Computed values

DFT-PBEsol gives a sheet of TaWS2Se2 (remark: doubtful) a work function of 5.73 eV.

DFT-PBEsol predicts that Sc3SiN (No. 127) has a lowest optical phonon at the zone centre (negative if imaginary) of 89.83 cm⁻¹.

rVV10 gives WOBr2I2 (No. 12) a density of states within about 0.4 eV of the Fermi level of 0.310 states/eV per atom, a shear modulus (Hill average) of 17.55 GPa, a Young's modulus (Hill average) of 44.38 GPa and a Poisson's ratio (Hill average) of 0.264.

BLYP gives a (11-20) film of CuO2Br (film thickness ~9 Å, plane indexed on the ordered lattice) a work function of 5.59 eV.

DFT-HSE06 predicts that Al-site Hg in L21 TiCu2Al (substitution level 1/8) (remark: doubtful: it includes the strain energy of another functional's geometry) has a substitution energy of 0.97 eV.

DFT-r2SCAN predicts that Mg2Sc3Ag (No. 123) has an energy of formation of -0.13 eV per atom.

MACE-MPA-0 (machine-learned potential) predicts that Sr2CaCr3Ni3P6 (No. 22) has a shear modulus (Hill average) of 30.14 GPa, a Young's modulus (Hill average) of 78.52 GPa, a highest zone-centre vibration of the computed cell of 299.2 cm⁻¹, an energy of mixing from SrCrNiP2 and CaCrNiP2 in the I-4m2 structure of 8.766 meV/atom, a Poisson's ratio (Hill average) of 0.303 and a longitudinal speed of sound in a polycrystal of 4.749 km/s.

B3LYP predicts that Mg3Zn5S8 (P3m1) has a theoretical widest gap near the Fermi level of 3.830 eV and a theoretical gap between filled and empty levels of 3.830 eV.

DFT (LDA) predicts that a neutral N vacancy (next to 2 Hf, 1 Ti and 3 Zr) in HfZr2TiN4 (I-4m2) (32-atom cell, from the pure elements) (remark: doubtful: it includes the strain energy of another functional's geometry) has a defect formation energy of 4.51 eV.

DFT-r2SCAN predicts that Te-site Sb (site 2 of 8) in MgCd7Te8 (No. 160) (substitution level 1/24) has a substitution energy of 1.79 eV.

rVV10 predicts that Ta-site Pb in 2Ha-tantalum diselenide (dopant: Pb, 5.56%) (remark: doubtful: the cells may differ in a second way, such as a distortion that only some of them made, so their differences needn't come from the stated change) has a density of states within about 0.4 eV of the Fermi level of 0.635 states/eV per atom.

vdW-DF-cx gives Pb7S2Se2Te3 (No. 12) a theoretical widest gap near the Fermi level of 0.502 eV and a theoretical gap between filled and empty levels of 0.502 eV.